Task: estimate the r2SCAN on r2SCAN+rVV10 geometries result for a C atom (in C7H11NZr; bonded to 3 H and N; one of 2 alike) of the adsorbed product of the step O-H* + O-Zr(C5H5)(NMe2)2* → (O)2Zr(C5H5)(NMe2)* + HNMe2 (earlier: ZrCp(NMe2)3 binds at O-H and loses NMe2 as HNMe2) on hydroxyl-terminated α-Al$_{2}$O$_{3}$(0001) at a bridging OH coverage of 15.3 nm⁻² (adsorbate coverage of 0.73 per nm²) (remark: the product may have lower forms).
Answer: ground-state Bader charge of C 0.35 e, Bader atomic charge q(C) in the core-hole final state, hole charge counted -0.75 e, screening electrons gained by the adsorbate with the core hole (Bader count, which overstates charge transfer) 0.14 and full span of initial-state C 1s XPS shifts within the set of like atoms (highest − lowest) 0.24 eV

Q: What does r2SCAN on r2SCAN+rVV10 geometries give for a C atom (in C5H9O2; bonded to H, O and 2 C) of reacted acetylacetone (enol) (turned into C5H9O2 (with H from the slab, on Si)) on α-cristobalite SiO$_{2}$(101) (Si-H density 4.9 nm⁻²) (adsorbate coverage of 0.61 per nm²) (remark: other products may be lower)?
A: The ground-state Bader charge of C is 0.47 e, the Bader atomic charge q(C) in the core-hole final state, hole charge counted is -0.62 e and the screening electrons gained by the adsorbate with the core hole (Bader count, which overstates charge transfer) is 0.10.